First-principles data

We ran r2SCAN on Al₈CoHo₂ (space group P4/mmm) and found that its density is 5.21 g/cm³, its energy above competing phases is 5 meV/atom and its states at Fermi level is 0.28 per eV per atom.
We ran r2SCAN+U on AlBa₂₄Mn₇O₄₀ (space group I-4m2) and found that its density is 5.80 g/cm³ and its energy above competing phases is 34 meV/atom.
When Co₂GdSi₂ (space group I4/mmm) is calculated with r2SCAN, the density is 7.53 g/cm³, the energy above competing phases is -92 meV/atom, the cohesive energy is 5.29 eV/atom and the states at Fermi level is 0.40 per eV per atom.
We ran r2SCAN on Co₁₂Lu₂P₇ (space group P-6) (remark: another defect is cheaper) and found that its energy of the cheapest swap of two unlike atoms is 3.22 eV.
We ran r2SCANh on AlAu₈S₁₆Sc₇ (space group R-3m) (nonmagnetic calculation) and found that its formation energy is -1.36 eV/atom.
We ran r2SCAN+rVV10 on ILaNi (space group P-3m1) and found that its shear modulus is 14 GPa and its Young's modulus is 36 GPa.
When InTi (101) (space group P4/mmm) is calculated with PET-MAD, on structures that it relaxed and DFT didn't (remark: on (101), O next to Ti, H to In), the energy of H2O's fragments side by side by a learned potential, which relaxed the structures is -1.11 eV.
We ran r2SCAN+rVV10 on S₂TeY₂ (010) (space group Immm) and found that its surface energy is 0.56 J/m2.
We ran r2SCAN on B₂Ni₅Y (space group Immm) and found that its shear modulus is 93 GPa and its Young's modulus is 241 GPa.
When a (211) slab of ThB₁₂ (thorium dodecaboride) (space group Fm-3m) is calculated with r2SCAN, the work function is 4.45 eV.
We ran optB86b-vdW on IrSr₃ (space group Pnma) and found that its formation energy is -0.19 eV/atom.
When interstitial O in ZrTi2 (space group P6/mmm) is calculated with r2SCAN (remark: in a cell of 12 atoms), the binding energy of one added O atom is 6.31 eV and the volume that one added O atom takes up is 1.3 Å³.
We ran r2SCAN on α-manganese dioxide (100) and found that its surface energy is 1.01 J/m2.
When interstitial H in TaNbC (space group P3m1) is calculated with revTPSS, the change of the cell's net moment with one H atom added is 0.00 μB.
When Li2AlBO4 (space group I-4) is calculated with r2SCAN, the shear modulus is 78 GPa and the Young's modulus is 195 GPa.
When double perovskite barium indium tantalate is calculated with HSE06, the calculated least direct gap is 5.97 eV, the calculated band gap with spin-orbit coupling is 5.88 eV, the density is 7.77 g/cm³ and the energy above competing phases is -65 meV/atom.
We ran r2SCAN+rVV10 on Sn₅Te₇ (20-3) (space group C2/m) and found that its work function is 4.99 eV.
When Ti6ON2 (space group P42/mnm) is calculated with r2SCAN, the volume is 12.2 Å³/atom.
We ran r2SCAN on Ni3Pt7 (space group P4/mmm) and found that its volume is 14.1 Å³/atom.
When As₂GeK₂ (space group Ibam) is calculated with r2SCAN, the shear modulus is 11 GPa and the Young's modulus is 28 GPa.
When AgPt₅Si (space group P4/mmm) is calculated with r2SCAN, the shear modulus is 62 GPa and the Young's modulus is 169 GPa.
When Ga8BiAs7 (space group F-43m) is calculated with HSEsol, the magnetic moment is 0.00 μB/atom.
When orthorhombic yttrium nickelate (121) is calculated with r2SCAN, the adsorption energy of whole H2 in r2SCAN is -0.15 eV.
We ran HSE06 on As₂HfO₈Sr (space group C2/m) and found that its calculated least direct gap is 5.90 eV.